Simulation summary

crystal & symmetry & system & theory & remark & E$_{f}$ [eV] \\
\hline
tetragonal Hf$_{3}$Si$_{2}$ & #127 & neutral point defect V$_{\mathrm{Si}}$, 30-atom supercell, Hf-rich conditions & DFT (r2SCAN) & - & 1.49 \\
Mg2SSe & Cm & neutral Se vacancy (site 2 of 3), 36-atom cell, from the pure elements & DFT-PBEsol & - & 3.76 \\
tetragonal KMgAs & #129 & neutral point defect V$_{\mathrm{K}}$, supercell size: 24 atoms, reference: pure elements & PET-OMat-S (machine-learned potential) & - & 1.32 \\
P4Te3 & R-3m & neutral Te-on-P antisite (3-fold site), 28-atom cell, Te-rich & DFT (LDA) & doubtful: it includes the strain energy of another functional's geometry & 0.30 \\
rhombohedral InAl$_{3}$O$_{6}$ & #146 & neutral point defect In$_{\mathrm{Al}}$ (site 1 of 3), supercell size: 40 atoms, reference: pure elements & DFT-PBEsol & doubtful & 4.90 \\
In2Al3As5 & Cm & neutral As vacancy (site 1 of 5), 30-atom cell, from the pure elements & SevenNet-0 (machine-learned potential) & - & 3.39 \\
chalcopyrite AgInTe$_{2}$ & - & neutral point defect Te$_{\mathrm{In}}$, supercell size: 32 atoms, reference: pure elements & DFT-PBE & doubtful & 2.15 \\
Cd3Zn2S5 & Cm & neutral H interstitial, 30-atom cell, from the pure elements & r²SCAN+D4 & doubtful: it includes the strain energy of another functional's geometry & 2.19 \\
orthorhombic LaSb$_{2}$ & #64 & neutral point defect V$_{\mathrm{La}}$, 24-atom supercell, Sb-rich conditions & PET-OMat-S (machine-learned potential) & - & 1.01 \\
hexagonal RbKBa$_{6}$ & #187 & neutral point defect Rb$_{\mathrm{Ba}}$ (site 1 of 2), supercell size: 24 atoms, reference: pure elements & DFT-PBEsol & - & 0.20 \\
cubic Al$_{3}$GaP$_{4}$ & #215 & neutral point defect P$_{\mathrm{Ga}}$, supercell size: 32 atoms, reference: pure elements & PET-OMat-S (machine-learned potential) & - & 2.44 \\
monoclinic GeSi$_{9}$ & #8 & neutral point defect V$_{\mathrm{Si}}$ (site 9 of 9), 30-atom supercell, Si-rich conditions & SCAN & doubtful: it includes the strain energy of another functional's geometry & 4.04 \\